Q: What does DFT-r2SCAN give for HfNbMnFe [#216]?
A: The permittivity at 633 nm (ε1) is 12 and the permittivity at 633 nm (ε2) is 32.

Q: What does r2SCAN+rVV10 give for Pb2InBr5 [#14]?
A: The formation energy is -0.98 eV per atom.

Task: estimate the DFT-r2SCAN result for NH4AgBr3 [P-4m2].
Answer: resistivity times mean free path along worst axis 34.2 ×10⁻¹⁶ Ω m²

Task: estimate the DFT-r2SCAN result for Ni2RuIr [#119].
Answer: electrons per atom (filled shells, Ni 3d) 8.8, band centre from the Fermi level (filled shells, Ni 3d) -2.09 eV, electrons per atom (filled shells, Ru 4d) 7.3, band centre from the Fermi level (filled shells, Ru 4d) -3.32 eV, electrons per atom (filled shells, Ir 5d) 7.9 and band centre from the Fermi level (filled shells, Ir 5d) -3.90 eV

Task: estimate the r2SCAN+rVV10 result for KGa3Br8 [#12].
Answer: electron density of states mass 2.7 m_e, effective density of conduction states at 300 K 1.1e+20 per cm³, distance to the next conduction band 0.13 eV, hole mass 3.9 m_e, hole density of states mass 8.9 m_e and effective density of valence states at 300 K 6.6e+20 per cm³

Q: What does r2SCAN shifted to the HSE06 gap give for AuPa(PO4)2 [#12]?
A: The refractive index at 589 nm (along b) is 1.73, the refractive index at 589 nm (at 32° from a) is 1.74 and the refractive index at 589 nm (at 48° from c) is 1.78.

Task: estimate the DFT-r2SCAN result for Pd2GeSi [P21/m].
Answer: reflectance (450 nm) 53 %, reflectance (550 nm) 52 %, reflectance (633 nm) 50 % and reflectance (650 nm) 50 %

Q: What does DFT-r2SCAN give for Y2Ti2O5S2 [I4/mmm]?
A: The hole mass (in the ab plane) is 0.56 m_e.

Task: estimate the DFT-r2SCAN result for LuNiGe2 [#63].
Answer: unscreened plasma energy of free electrons 4.74 eV, least unscreened plasma energy over polarisations 3.58 eV, lowest plasmon 16.97 eV, sunlight absorbed by an opaque piece 44 %, daylight through a 10 nm film 26 % and width of hyperbolic range 0.00 eV

Q: What does r2SCAN+rVV10 give for MgMoTeO6 (magnesium telluromolybdate) [#18]?
A: The electron mass within layers is 1.2 m_e, the electron density of states mass is 3.8 m_e, the effective density of conduction states at 300 K is 1.9e+20 per cm³, the distance to the next conduction band is 0.00 eV, the hole mass is 4.5 m_e and the hole mass within layers is 6.1 m_e.

Task: estimate the r2SCAN+rVV10 result for PbU2Se5 [#14].
Answer: largest spin moment within a sphere 2.06 μB and best other order less best altermagnet -10 meV per magnetic atom

Q: What does DFT-r2SCAN give for Ba2Pd3Ga5 [#72]?
A: The plasma frequency is 2.86 eV, the rms Fermi velocity is 4.03 ×10⁵ m/s, the resistivity times mean free path is 26.4 ×10⁻¹⁶ Ω m², the lowest plasma frequency is 2.14 eV, the highest plasma frequency is 3.49 eV and the resistivity times mean free path along best axis is 18.0 ×10⁻¹⁶ Ω m².

Q: What does DFT-r2SCAN give for FeGeO [#38]?
A: The formation energy is -0.66 eV per atom.

Q: What does DFT-r2SCAN give for Li4SeS [#141]?
A: The energy above hull is 6 meV/atom, the cohesive energy is 3.43 eV/atom and the density is 2.32 g/cm³.

Q: What does DFT-r2SCAN give for Sr3Zn4Sn2 [#12]?
A: The mean Bader basin volume (Sr) is 20.6 Å³, the mean Bader basin volume (Zn) is 25.3 Å³ and the mean Bader basin volume (Sn) is 39.2 Å³.

Task: estimate the r2SCAN+rVV10 result for Na3CrV2Te6 [#12].
Answer: states at the Fermi level per eV per atom of its element (Cr 3d) 0.034, states at the Fermi level per eV per atom of its element (V 3d) 1.01, states at the Fermi level per eV per atom of its element (Te 5s) 0.003 and states at the Fermi level per eV per atom of its element (Te 5p) 0.26

Task: estimate the DFT-r2SCAN result for SrCeNi2Ge4 [Amm2].
Answer: states at the Fermi level 0.47 per eV per atom

Task: estimate the DFT-r2SCAN result for K2ScCrS4 [#10].
Answer: mean Bader basin volume (K) 20.0 Å³, mean Bader basin volume (Sc) 10.1 Å³, mean Bader basin volume (Cr) 10.4 Å³ and mean Bader basin volume (S) 28.3 Å³

Task: estimate the r2SCAN+U result for NaLiNpBr6 [#163].
Answer: energy above hull 0.0 meV/atom and density 4.43 g/cm³

Q: What does DFT-r2SCAN give for Ba2CmO4 [Pbam]?
A: The electron mass (along b) is 2.3 m_e, the electron mass (along c) is 3.8 m_e and the electron mass (along a) is 6.4 m_e.

Task: estimate the DFT-r2SCAN result for Li2Sn [#63].
Answer: colour CIELAB (L*) 81, colour CIELAB (a*) -3, colour CIELAB (b*) 2 and colour CIELAB (C*) 4

Q: What does r2SCAN+rVV10 give for Ga2Te2S [#9]?
A: The band centre from the valence band top (filled shells, Te 5p) is -2.39 eV, the electrons per atom (filled shells, S 3p) is 4.5 and the band centre from the valence band top (filled shells, S 3p) is -3.85 eV.

Q: What does DFT-r2SCAN give for Sc5IrAg4 [#123]?
A: The nearest neighbours (Sc–Ir) is 2.81 Å and the nearest neighbours (Sc–Ag) is 2.94 Å.

Task: estimate the DFT-r2SCAN result for PdPt3Ga4 [#146].
Answer: nearest neighbours (Pt–Ga) 2.57 Å and nearest neighbours (Pd–Ga) 2.58 Å